DFT results

r2SCAN gives YSc2In3N6 (100) (C2/m) (7.0 Å film) an electron affinity of 2.79 eV.